{"compound": "ZrTi3O8", "space_group": "C222", "system": "+3.6% shear strain between [100] and [010]", "method": "PET-OMat-S+D3(BJ) (machine-learned potential)", "elastic strain energy [meV atom⁻¹]": 1.509, "stress in shear [GPa]": 1.082}
{"compound": "Al6Se7", "space_group": "P21/m", "system": "+2% biaxial strain in the (100) plane, other dimensions held", "method": "DFT-PBE", "elastic strain energy [meV atom⁻¹]": 5.321, "mean biaxial stress (tension positive) [GPa]": 1.967}
{"compound": "Co2Pt2PdNi", "space_group": "C2/m", "system": "-0.5% (001) biaxial strain", "method": "EAM (force field)", "elastic strain energy [meV atom⁻¹]": 0.535, "mean biaxial stress (tension positive) [GPa]": -1.316}
{"compound": "η2-AlCu", "space_group": "C2/m", "system": "-1.2% biaxial strain in the (001) plane", "method": "PET-OMat-S (machine-learned potential)", "elastic strain energy [meV atom⁻¹]": 2.684, "mean biaxial stress (tension positive) [GPa]": -2.605}
{"compound": "Heusler MgNi2In", "space_group": "Fm-3m", "system": "+1.5% biaxial strain in the (001) plane, other dimensions held", "method": "DFT-r2SCAN", "remark": "doubtful: it includes the strain energy of another functional's geometry", "elastic strain energy [meV atom⁻¹]": 14.76}
{"compound": "In4PSb3", "space_group": "Cm", "system": "+2.4% (010) biaxial strain", "method": "PET-OMAD-S+D3(BJ) (machine-learned potential)", "elastic strain energy [meV atom⁻¹]": 9.608, "mean biaxial stress (tension positive) [GPa]": 2.052}
{"compound": "CuNi4GaSe8", "space_group": "F-43m", "system": "-0.75% (110) biaxial strain", "method": "MACE-MPA-0 (machine-learned potential)", "elastic strain energy [meV atom⁻¹]": 0.795, "mean biaxial stress (tension positive) [GPa]": -0.892}
{"compound": "delafossite CuInO2", "system": "+1.6% (10-10) biaxial strain", "method": "DFT-PBE", "elastic strain energy [meV atom⁻¹]": 5.204, "mean biaxial stress (tension positive) [GPa]": 3.745}
{"compound": "NbCrN2", "space_group": "P4/mmm", "system": "-1.5% uniaxial strain along [100]", "method": "PET-OMat-S (machine-learned potential)", "elastic strain energy [meV atom⁻¹]": 1.761, "applied uniaxial stress (σ > 0 for tension) [GPa]": -3.738}
{"compound": "CdTe", "system": "+1% (111) biaxial strain", "method": "DFT-PBEsol", "elastic strain energy [meV atom⁻¹]": 1.408, "mean biaxial stress (tension positive) [GPa]": 0.730}
{"compound": "PbSrHf2O6", "space_group": "Pmm2", "system": "+1.5% shear deformation between [010] and [100]", "method": "DFT-PBE", "elastic strain energy [meV atom⁻¹]": 0.808, "stress in shear [GPa]": 1.162}
{"compound": "InGa3Se3S", "space_group": "P3m1", "system": "-1.6% (0001) biaxial strain", "method": "DFT (LDA)", "elastic strain energy [meV atom⁻¹]": 4.460, "mean biaxial stress (tension positive) [GPa]": -1.899}
{"compound": "CoNi4Si10", "space_group": "Immm", "system": "-2.4% (001) biaxial strain", "method": "PET-OMat-S (machine-learned potential)", "elastic strain energy [meV atom⁻¹]": 10.49, "mean biaxial stress (tension positive) [GPa]": -5.703}
{"compound": "HfZrNi2Sn2", "space_group": "R3m", "system": "+4.5% (11-20) biaxial strain", "method": "DFT-PBE", "elastic strain energy [meV atom⁻¹]": 51.72, "mean biaxial stress (tension positive) [GPa]": 8.884}
{"compound": "CdHg2Zn2S5", "space_group": "Imm2", "system": "-0.75% (010) biaxial strain", "method": "Stillinger-Weber (force field)", "elastic strain energy [meV atom⁻¹]": 0.964, "mean biaxial stress (tension positive) [GPa]": -0.898}
{"compound": "Ga2TeSe", "space_group": "R3m", "system": "+2% biaxial strain in the (0001) plane", "method": "PBE+D3(BJ)", "elastic strain energy [meV atom⁻¹]": 5.570, "mean biaxial stress (tension positive) [GPa]": 1.659}
{"compound": "Li2CoMn3O8", "space_group": "R3m", "system": "-0.5% (0001) biaxial strain", "method": "SevenNet-0 (machine-learned potential)", "elastic strain energy [meV atom⁻¹]": 0.372, "mean biaxial stress (tension positive) [GPa]": -1.173}
{"compound": "WMoN2", "space_group": "P-3m1", "system": "uniaxial strain ∥ [1-100]: +1.5%", "method": "PET-OMAD-S (machine-learned potential)", "elastic strain energy [meV atom⁻¹]": 2.542, "applied uniaxial stress (σ > 0 for tension) [GPa]": 5.556}
{"compound": "Cd2Zn8S8TeSe", "space_group": "Pm", "system": "+0.75% uniaxial strain along [100]", "method": "Stillinger-Weber (force field)", "elastic strain energy [meV atom⁻¹]": 0.398, "applied uniaxial stress (σ > 0 for tension) [GPa]": 0.772}
{"compound": "Sn2GeSiO8", "space_group": "Pmmm", "system": "uniaxial strain ∥ [100]: -1.6%", "method": "rigid-ion Morse (force field)", "elastic strain energy [meV atom⁻¹]": 3.160, "applied uniaxial stress (σ > 0 for tension) [GPa]": -6.127}
{"compound": "VNi3Te8", "system": "sheet, +1.5% biaxial strain in its plane", "method": "SevenNet-0 (machine-learned potential)", "elastic strain energy [meV atom⁻¹]": 1.163, "average in-plane stress (tensile positive) [N/m]": 0.317}
{"compound": "TiPtSi", "space_group": "Pnma", "system": "+0.8% (001) biaxial strain", "method": "DFT-PBE", "elastic strain energy [meV atom⁻¹]": 1.957, "mean biaxial stress (tension positive) [GPa]": 2.569}
{"compound": "TiSnS4", "space_group": "Pc", "system": "-1.2% (001) biaxial strain", "method": "PET-OMat-S (machine-learned potential)", "remark": "doubtful: it relaxed to a cell whose proportions differ from the given one's by over 8%", "elastic strain energy [meV atom⁻¹]": 1.126, "mean biaxial stress (tension positive) [GPa]": -0.703}
{"compound": "Y6ScInN8", "space_group": "P2/m", "system": "-0.5% biaxial strain in the (001) plane", "method": "PET-OMat-S (machine-learned potential)", "elastic strain energy [meV atom⁻¹]": 0.800, "mean biaxial stress (tension positive) [GPa]": -1.831}